Computed values

Rb₂Ge₂Se₅ in P2₁/c
functional: DFT-r2SCAN
computed smallest direct gap: 2.329 eV

Hg₃WN₄ in I4̄2m, uniaxial [001] strain of +2%, laterally clamped
functional: DFT-HSE06
computed smallest direct gap: 1.491 eV